First-principles data

We ran BEEF-vdW on Zn(Al) (site 2 of 8) in Al₁₂NbZr₃ (space group P4mm) (1 in 24) and found that its N(E) within ~0.4 eV of EF is 0.299 states/eV per atom.

We ran SevenNet-l3i5+D3(BJ) (machine-learned potential) on a 2D sheet of HgSnSe₂ (space group R3m) (2 layers) and found that its cleavage energy is 0.4 J/m^2.

When Mg2Cd2Zn4AsTe7 (space group Cm) (far pair) is calculated with MACE-MPA-0 (machine-learned potential), the pair interaction energy (negative = attractive) is 0.173 eV.

We ran HSEsol on CsK2I3 (space group I4/mmm) and found that its arithmetic mean of the Voigt and Reuss shear moduli is 5.35 GPa, its E_VRH is 13.85 GPa, its C11 is 17.93 GPa, its C12 is 12.41 GPa, its C13 is 3.18 GPa and its C33 is 27.43 GPa.